DFT results

r²SCAN run on Y2Ir4GaSn3 in P-4m2 finished: C11 = 156 GPa, C12 = 139 GPa, C13 = 133 GPa, C33 = 202 GPa, C66 = 42.6 GPa
r²SCAN run on AlCuGeS4 in I-4 finished: conduction-band effective mass = 0.55 m_e
r²SCAN run on K2AsHF6 in P1 finished: per-atom electron population of the occupied K(3p) states = 6.0, occupied K 3p band center relative to the valence band maximum = -10.84 eV, per-atom electron population of the occupied As(4s) states = 1.6, occupied As 4s band center relative to the valence band maximum = -6.46 eV, per-atom electron population of the occupied As(4p) states = 1.3, occupied As 4p band center relative to the valence band maximum = -4.31 eV
r²SCAN run on CaMg2In2 in I4/mmm finished: V_zz(Ca) = 0.92 ×10²¹ V/m², η of the EFG at Ca = 0.00, size of the Ca NMR quadrupolar coupling C_Q = 0.903 MHz, frequency of the uppermost Ca NQR line = 0.194 MHz, V_zz(Mg) = -0.60 ×10²¹ V/m², η of the EFG at Mg = 0.00
r2SCAN+rVV10 run on C14H13BrClN3O3 in P-1 finished: E(VB) − E(VB−1) = 0.10 eV
r²SCAN run on TaAg6F12 in R-3 finished: logarithmic volume derivative of the magnetic moment = -0.01, bulk modulus (K) = 44.8 GPa
r²SCAN run on Cu2PO4 in P-1 finished: Bader partial charge averaged over Cu sites = 0.99 e, Bader partial charge averaged over P sites = 3.87 e, Bader partial charge averaged over O sites = -1.46 e
r2SCAN+U run on Mn2NbO7P in Cm finished: formation enthalpy = -2.6 eV atom⁻¹